{"compound": "a-Si3N4 with 4.3 NH2/nm² and 4.3 NH/nm²", "system": "reaction [C5H7O2]* + WCl5 → Cl* + [C5H7O2]WCl4 at a full inhibitor layer of acetylacetone (enol) (bound by Hacac + NH2* → C5H7O2* + NH3; 3.4 per nm²), less one molecule per cell,, supercell area of 1.16 nm²", "method": "r²SCAN+rVV10", "remark": "not checked against measurements; its edge-sharing tetrahedra may be unusually reactive; one patch of a glass that a learned potential made; the slab has a lower form", "ΔE‡ relative to the separated reactants [eV]": 1.81, "transition-state energy relative to the adsorbed state [eV]": 3.53, "adsorbed-product state energy with respect to the isolated reactants [eV]": -0.31, "E(separated products) − E(separated reactants) [eV]": -1.02}
{"compound": "amorphous SiO2 with 4.1 OH per 100 Å² of surface", "system": "reaction [C2H3O2]* + HfCp2Cl2 → Cl* + [C2H3O2]Hf(C5H5)2Cl (HfCp2Cl2 = dichlorobis(cyclopentadienyl)hafnium) at a full inhibitor layer of acetic acid (bound by AcOH + OH* → C2H3O2* + H2O; 3.4 per nm²), supercell area of 1.45 nm²", "method": "rev-vdW-DF2//r²SCAN+rVV10", "remark": "not checked against measurements; a spectator ligand has slipped on or left its metal; from a constrained structure, not a true saddle; one patch of a glass that a learned potential made; the slab has a lower form", "ΔE‡ relative to the separated reactants [eV]": 1.44, "transition-state energy relative to the adsorbed state [eV]": 2.28}
{"compound": "bare Ru(0001) surface", "system": "reaction Ru(chd)(CO)3 → C9H7O3Ru* + H* (by C-H scission; Ru(chd)(CO)3 = tricarbonyl(1,3-cyclohexadiene)ruthenium) at a full inhibitor layer of acetic acid (bound by AcOH → C2H3O2* + ½ H2; 7.6 per nm²), less one molecule per cell,, supercell area of 1.57 nm²", "method": "optB88-vdW//r²SCAN+rVV10", "remark": "not checked against measurements", "ΔE‡ relative to the separated reactants [eV]": 1.25, "transition-state energy relative to the adsorbed state [eV]": 1.88, "transition-state destabilization by the inhibitor (positive if raised), inhibited minus uninhibited surface at their respective best sites [eV]": 3.39}
{"compound": "bare Cu(111) surface", "system": "reaction C6H4N3* + H2O → benzotriazole + OH* at a full inhibitor layer of benzotriazole (bound by benzotriazole → C6H4N3* + ½ H2; 4.7 per nm²), supercell area of 1.48 nm²", "method": "optB88-vdW//r²SCAN+rVV10", "remark": "r2SCAN+rVV10 missed its lab check on layers' densities and losses", "ΔE‡ relative to the separated reactants [eV]": -0.29, "adsorbed-product state energy with respect to the isolated reactants [eV]": -0.36}
{"compound": "amorphous Al2O3 with 7.2 OH per 100 Å² of surface", "system": "reaction Ru(tmm)(CO)3 → Ru(tmm)(CO)2* + CO (Ru(tmm)(CO)3 = tricarbonyl(trimethylenemethane)ruthenium) at a full inhibitor layer of butylphosphonic acid (bound by BuPO3H2 + OH* → PC4H10O3* + H2O; 5.4 per nm²), supercell area of 1.11 nm²", "method": "r²SCAN+rVV10", "remark": "not checked against measurements; a structure isn't fully relaxed; a surface atom is drawn up, over an unknown barrier; from a constrained structure, not a true saddle; one patch of a glass that a learned potential made; the reference layer relaxed to a lower form; the slab has a lower form", "ΔE‡ relative to the separated reactants [eV]": 14.97, "transition-state energy relative to the adsorbed state [eV]": 15.54, "transition-state destabilization by the inhibitor (positive if raised), inhibited minus uninhibited surface at their respective best sites [eV]": 14.18}
{"compound": "bare W(110) surface", "system": "reaction HfCpCl3 → Hf(C5H5)Cl2* + Cl* (HfCpCl3 = trichloro(cyclopentadienyl)hafnium) at a full inhibitor layer of aniline (bound by aniline → C6H6N* + ½ H2; 2.0 per nm²), supercell area of 1.48 nm²", "method": "rev-vdW-DF2//r²SCAN+rVV10", "remark": "not checked against measurements; from a constrained structure, not a true saddle", "ΔE‡ relative to the separated reactants [eV]": -0.88}